DFT results

According to HSEsol, rock-salt NaF (Fm-3m) has a computed smallest direct gap of 8.328 eV. Experimentally, it has a band gap of 11.0 eV.

According to M05, Ba2HgO2Cl2 (C2/m) has a computed smallest direct gap of 6.653 eV.